DFT results

We ran DFT-PBEsol on a Sb-for-Sn substitution (Sb_{Sn}) in rock-salt tin(II) selenide [Fm-3m, #225] (site fraction 1/16) and found that its lattice constant a is 5.942 angstrom, its mean distance between the dopant and its 6 nearest neighbours is 2.939 angstrom and its relative change in volume per atom is -0.226 %. We ran EAM (force field) on NiCu5 [Cmmm, #65] and found that its mean atomic volume is 12 Å³/atom. We ran DFT-r2SCAN on a two-dimensional (2D) nanosheet of MgSiTe3 [R3m, #160] (thickness of 3 layers) and found that its density of states within about 0.2 eV of the Fermi energy is 0.424 states/eV per atom. When ordered Mg0.2Zn0.8S [R3m, #160] is calculated with DFT-PBE, the mean atomic volume is 21 Å³/atom. When the MgS2(11-20) surface [R-3m, #166] (thickness t = 5.9 Å) is calculated with MACE-MPA-0+D3(BJ) (machine-learned potential), the E_surf is 0.9 J/m². We ran DFT (LDA) on a neutral Si vacancy defect (Vac_{Si}) in hexagonal chromium disilicide (27-atom supercell) and found that its maximum spin magnetic moment on a single atom is 0.527 μ_B. When InGaSc2Al2N6 [Cm, #8] is calculated with PET-OMat-S (machine-learned potential), the mean atomic volume is 13 Å³/atom. We ran DFT (LDA) on a neutral Mn vacancy defect (Va_{Mn}) in VMnB4 [Pmmm, #47] (24-atom supercell) and found that its density of states within about 0.4 eV of the Fermi energy is 0.429 states/eV per atom, its spin polarization P close to the Fermi level is 3.94 %, its net spin magnetisation per cell is 3.931 μ_B and its maximum spin magnetic moment on a single atom is 1.861 μ_B. We ran DFT-PBEsol on the (010) surface of HfSiO4 (hafnium orthosilicate) [Cmmm, #65] (thickness t = 9.8 Å) and found that its E_surf is 1.5 J/m². When the (11-20) surface of BiP (bismuth phosphide) [R3m, #160] (thickness t = 10.2 Å) is calculated with DFT-PBEsol, the average nearest-neighbor distance is 2.631 angstrom, the film thickness measured between the outermost atomic centers is 7.859 angstrom and the minimum interatomic distance is 2.538 angstrom. We ran PBE+D3(BJ) on BeBr2 (beryllium bromide) [C2/c, #15] and found that its lattice constant a is 7.794 angstrom, its b-axis lattice constant is 10.45 angstrom and its cell length c is 5.502 angstrom. We ran DFT-PBEsol on the wurtzite magnesium telluride(11-20) surface (thickness t = 4.6 Å) and found that its E_surf is 0.3 J/m². We ran r2SCAN+SOC on a vanadium-for-Ti substitution in HfZrTi2Si8 [Cm, #8] (site fraction 1/4) and found that its density of states within about 0.4 eV of the Fermi energy is 0.319 states/eV per atom. We ran DFT-PBE on a Nb-for-Zr substitution (Nb_{Zr}) in HfZrSiGeO8 [I-4, #82] (site fraction 1/4) (remark: doubtful) and found that its maximum spin magnetic moment on a single atom is 0.552 μ_B. When Pb4SSeTe2 [R3m] is calculated with DFT-PBE, the isotropic shear modulus μ (Hill approximation) is 26.57 GPa, the polycrystalline Young's modulus (Hill) is 66.40 GPa, the C11 is 78.20 GPa and the C12 is 22.83 GPa. When a neutral Sc vacancy defect (Vac_{Sc}) (site 2 of 2) in Sc2InAlO6 [R3, #146] (40-atom supercell) is calculated with DFT-PBE, the mean radial shift ⟨Δr⟩ of the defect's first neighbours (negative if inward) is 0.179 angstrom and the max. displacement of host atoms is 0.320 angstrom. We ran DFT-PBE on ordered Ba0.5Sr0.5F2 [R-3m, #166] (remark: doubtful) and found that its m_h* (harmonic average over directions) is 4.085 m₀. When Ge substituting for B (site 3 of 3) in AlBP2 [P3m1] (1 in 9) is calculated with DFT-PBEsol, the calculated gap between the highest occupied and lowest unoccupied levels is 0.000 eV. We ran DFT-r2SCAN on the SrGeTeS6(11-20) surface [P312, #149] (thickness t = 6.3 Å) (remark: doubtful: the cells may differ in a second way, such as a distortion that only some of them made, so their differences needn't come from the stated change) and found that its E_vac − E_VBM is 6.6 eV. We ran DFT-PBE on Y2O2Se (yttrium oxyselenide) [I4/mmm, #139] and found that its mean atomic volume is 18 Å³/atom. When the (100) surface of Bi2OSe2 [P4/nmm] (8.1 Å film) is calculated with DFT-r2SCAN, the E_vac − E_VBM is 5.4 eV. We ran HSE06@PBE on Se substituting for Te (site 3 of 3) in Mg4STe3 [P3m1] (1 in 12) (remark: doubtful) and found that its calculated largest E_g near the Fermi energy is 2.558 eV. When the IrPtGeSi(100) surface [Pmn21, #31] (thickness t = 5.4 Å) is calculated with PET-MAD-S 1.6 (machine-learned potential), the E_surf is 1.7 J/m². We ran DFT (LDA) on a neutral Ge vacancy defect (Vac_{Ge}) in ordered Ge1.5Si1.5N4 [R3, #146] (vs. pure elements, 28 atoms/cell) and found that its formation energy E_f is 9.1 eV.